Calculated properties

According to MACE-MPA-0 (machine-learned potential), Ga3Al2As2Sb3 (I-4m2, no. 119) has a shear modulus (Hill average) of 27.61 GPa, a Young's modulus (Hill average) of 70.78 GPa, an elastic constant C11 of 96.33 GPa, an elastic constant C12 of 21.98 GPa, an elastic constant C13 of 42.98 GPa and an elastic constant C33 of 77.56 GPa.

At the PET-OMat-S (machine-learned potential) level, TaNb3W4 (I4mm) shows a shear modulus (Hill average) of 68.85 GPa, a Young's modulus (Hill average) of 187.5 GPa, a highest zone-centre vibration of the computed cell of 236.5 cm⁻¹, an energy of mixing from NbW and TaW in the P4/nmm structure of 0.141 meV/atom, a Poisson's ratio (Hill average) of 0.362 and a longitudinal speed of sound in a polycrystal of 4.684 km/s.

At the PET-MAD-S 1.6 (machine-learned potential) level, Ta3PdPt2 (P4/mmm, no. 123) shows a shear modulus (Hill average) of 102.1 GPa, a Young's modulus (Hill average) of 266.1 GPa, an elastic constant C11 of 411.4 GPa, an elastic constant C12 of 96.64 GPa, an elastic constant C13 of 157.9 GPa and an elastic constant C33 of 384.2 GPa.

At the MACE-MPA-0 (machine-learned potential) level, Cu2Al2STe3 (C2) shows a shear modulus (Hill average) of 23.44 GPa, a Young's modulus (Hill average) of 61.38 GPa, a Poisson's ratio (Hill average) of 0.309, a longitudinal speed of sound in a polycrystal of 4.200 km/s, a transverse speed of sound in a polycrystal of 2.207 km/s and an elastic Debye temperature of 249.0 K.

According to MACE-MPA-0 (machine-learned potential), Sc3InGa4O12 (C2/m, no. 12) has a shear modulus (Hill average) of 76.31 GPa, a Young's modulus (Hill average) of 198.7 GPa, a highest zone-centre vibration of the computed cell of 637.8 cm⁻¹, an energy of mixing from InGaO3 and ScGaO3 in the P63/mmc structure of 7.236 meV/atom, a Poisson's ratio (Hill average) of 0.302 and a longitudinal speed of sound in a polycrystal of 7.195 km/s.

According to MACE-MPA-0 (machine-learned potential), Ru3CoNi2 (Cm, no. 8) has a shear modulus (Hill average) of 125.7 GPa, a Young's modulus (Hill average) of 321.3 GPa, a Poisson's ratio (Hill average) of 0.278, a longitudinal speed of sound in a polycrystal of 6.214 km/s, a transverse speed of sound in a polycrystal of 3.445 km/s and an elastic Debye temperature of 491.9 K.

According to PET-OMAD-S (machine-learned potential), Sc3SeTeS (C2/c, no. 15) has a shear modulus (Hill average) of 44.67 GPa, a Young's modulus (Hill average) of 114.0 GPa, a highest zone-centre vibration of the computed cell of 361.4 cm⁻¹, an energy of mixing from Sc3SeS2 and Sc3SeTe2 in the Immm structure of 23.90 meV/atom, a Poisson's ratio (Hill average) of 0.276 and a longitudinal speed of sound in a polycrystal of 5.319 km/s.

According to DFT-PBEsol, SrMnF6 (R-3m) has a shear modulus (Hill average) of 21.99 GPa, a Young's modulus (Hill average) of 59.03 GPa, an elastic constant C11 of 80.56 GPa, an elastic constant C12 of 54.00 GPa, an elastic constant C13 of 39.76 GPa and an elastic constant C33 of 139.9 GPa.